DFT results

Calculations on a (100)-oriented CsPb2Cl5 surface (Immm, orthorhombic) (film thickness 8.7 Å) with DFT (PBEsol) yield a surface energy of 0.2 J/m2.